ordered W0.5Mo0.5Se2, 2D sheet, +3% biaxial strain in its plane
functional: PBE
electron affinity: 4.00 eV